| Compound | Space group | Functional | Result |
|---|---|---|---|
| LaMg2CrN4 | Pmn2_1, orthorhombic | r²SCAN | field gradient Vzz (La) 8.66 ×10²¹ V/m²; field gradient's asymmetry (La) 0.39; quadrupole coupling size (La) 43.1 MHz; highest NQR line (La) 9.10 MHz; field gradient Vzz (Mg) -0.83 ×10²¹ V/m²; field gradient's asymmetry (Mg) 0.73 |
| β-oxalic acid (C2H2O4) | - | r2SCAN+rVV10 | field gradient Vzz (C) 3.61 ×10²¹ V/m²; field gradient's asymmetry (C) 0.62; field gradient Vzz (H) 2.29 ×10²¹ V/m²; field gradient's asymmetry (H) 0.17; quadrupole coupling size (H) 0.159 MHz; highest NQR line (H) 0.126 MHz |